Simulation summary

Calculations on GeH3Cl (Cmc21) (-2% biaxial strain in the (001) plane) with HLE17 (remark: doubtful) yield a direction-averaged hole mass mh (harmonic mean) of 2.209 m_e.
Calculations on SiSe₂ (No. 72) (at 2 gigapascals) with LAK yield a median energy of optical transitions of 6.807 eV.
With HSE06, we obtain for baddeleyite (ZrO₂) (+6.75% shear, axes [100] and [010]) an avg. NN distance rNN of 2.071 Å, a shortest Zr–X distance (X in the first shell) of 2.001 Å and a longest Zr bond length in the first coordination shell of 2.333 Å.
Calculations on Ba₄Ge (No. 87) with PBEsol (remark: without LO-TO splitting) yield a top zone-centre optical mode of 129 cm⁻¹.
Calculations on Li₂HfSSe₂ (No. 12) with r²SCAN yield a median energy of optical transitions of 5.313 eV.
Calculations on ordered In₀.₅Al₀.₅P₀.₇₅Sb₀.₂₅ (No. 8) with MACE-MPA-0+D3(BJ) (machine-learned potential) yield an E_f of -0.27 eV/atom.
Calculations on HfPdAgAl (No. 216) with SCAN yield an E_f of -0.58 eV/atom.
With r²SCAN, we obtain for HfTa2Ge2 (P4/mbm) (+2% uniaxial strain along [110]) a unit-cell edge length a of 7.003 Å, a unit cell dimension c of 3.515 Å, a volumetric mass density of 13.21 g/cc, an avg. NN distance rNN of 2.653 Å, a shortest Ta–X distance (X in the first shell) of 2.647 Å and a longest Ta bond length in the first coordination shell of 2.745 Å.